| compound | symmetry | functional | width of the photon-energy range with hyperbolic dispersion [eV] | absorptive part ε2 of the interband dielectric function averaged from 800 to 2500 nm |
|---|---|---|---|---|
| Y₄Mg₃Ru₂ intermetallic | P2/m, #10 | r²SCAN | 0.00 | 38 |